First-principles data

Within HSE06, PbSn2S2Se in P21 is found to have a calculated maximum bandgap in the neighbourhood of the Fermi energy of 0.544 eV and a calculated energy gap between occupied and unoccupied states of 0.544 eV.
Within PBEsol, the point defect Mo_Y in hexagonal Y2O3 in P-3m1 (1 out of 12) (remark: doubtful: two programs disagree under PBEsol) is found to have a max. atomic spin moment ms of 2.294 Bohr magnetons.
the (100) Hg4CdSe3Te2 surface in Imm2 (6.7-Å-thick slab) was studied in HSE06, where its electron affinity (EA) equals 4.29 eV.
Within HISS, Cd substituting for In (site 2 of 3) in MgLa2Zn3In4 in C222 (1 in 12) is found to have a D(E) averaged from about 0.4 eV below to about 0.4 eV above EF of 0.288 states/eV per atom.
chalcopyrite InAgS2 in I-42d was studied in HSE06, where its unit-cell parameter a equals 5.917 Å and its c lattice constant equals 11.35 Å. Measurements on it find a = 5.828, c = 11.19 Å (chalcopyrite, 298 K, low-temperature form).
CmCdO2 in P4/mmm was studied in TM (remark: doubtful: the cell and its end members may not have kept one structure), where its ΔE_mix vs. Fm-3m CmO and Fm-3m CdO equals -1.930 meV per atom.
The point defect B_i (q = 0) in MoHf2Ti2C5 in R-3m (40-atom supercell) was studied in HSE06, where its D(E) averaged from about 0.4 eV below to about 0.4 eV above EF equals 0.202 states/eV per atom.
the (100) AuNb surface in Cmme (7.2-Å-thick slab) was studied in r²SCAN, where its E_surf equals 1.81 J/m².
Within HSE12, Pt4BaGe12 in Im-3 is found to have a D(E) averaged from about 0.4 eV below to about 0.4 eV above EF of 0.406 states/eV per atom.
The point defect Al_Sn in SnGeO4 in Cmmm (with 25% aluminum) was studied in BLYP (remark: doubtful), where its net magnetic moment of the simulation cell (spin only) equals 0.180 Bohr magnetons and its max. atomic spin moment ms equals 0.042 Bohr magnetons.
Within HSE06, the (100) NiRhYB2C surface in I-4m2 (5.4-Å-thick slab) is found to have a D(E) averaged from about 0.2 eV below to about 0.2 eV above EF of 0.272 states/eV per atom.
Within r²SCAN, the point defect Zn_Al (site 1 of 3) in Al5Rh4Ta in P4/mmm (1 out of 20) is found to have a D(E) averaged from about 0.4 eV below to about 0.4 eV above EF of 0.272 states/eV per atom.